{"compound": "F4RbSb", "space_group": "No. 5", "method": "DFT (LDA)", "calculated energy gap [eV]": 4.3}
{"compound": "lanthanum copper germanide La3Cu2Ge4", "space_group": "No. 12", "system": "+2.4% uniaxial strain along [100], other dimensions held", "method": "DFT (PBEsol)", "calculated energy gap [eV]": 0.0}
{"compound": "lead bismuth zirconium oxide PbBi2ZrO6", "space_group": "No. 146", "method": "DFT (r2SCAN)", "calculated energy gap [eV]": 2.6}
{"compound": "SnSi8C", "space_group": "R3m", "system": "-2.4% uniaxial strain along [11-20]", "method": "hybrid DFT (HSE06)", "calculated energy gap [eV]": 0.0}
{"compound": "O1-nickel dioxide", "system": "+3% uniaxial strain along [0001]", "method": "rVV10", "remark": "doubtful: it relaxed to a cell whose proportions differ from the given one's by over 8%", "calculated energy gap [eV]": 0.8}
{"compound": "cesium potassium cadmium arsenide CsKCd2As2", "space_group": "No. 156", "system": "on the lattice of CsKPb2As2", "method": "MVS", "remark": "doubtful: so small a gap may close between the k-points", "calculated energy gap [eV]": 0.0}
{"compound": "strontium copper zinc antimonide Sr2CuZn2Sb3", "space_group": "No. 194", "system": "at 0.5 GPa", "method": "GAM", "calculated energy gap [eV]": 0.0}
{"compound": "calcium lead chloride Ca2PbCl6", "space_group": "No. 162", "system": "-0.75% biaxial strain in the (0001) plane", "method": "SOGGA11-X", "calculated energy gap [eV]": 6.7}